First-principles data

* tetragonal Ir2 Mg1 Nb2 (P4/mbm), (100) surface, d_slab = 15.3 Å: PET-OMat-S (machine-learned potential) surface energy γ 2.31 J/m2
* Ba3LaAg4 (P4/mmm), (110) surface, 11.1 Å film: HSE06 (remark: doubtful: it includes the strain energy of another functional's geometry) surface energy γ 0.46 J/m2
* tetragonal Nb3 Si2 (P4/mbm), (100) surface, d_slab = 13.4 Å: r2SCAN surface energy γ 2.57 J/m2
* Cd4HgS4Te (Imm2), (100) surface, 8.5 Å film: PBEsol surface energy γ 0.33 J/m2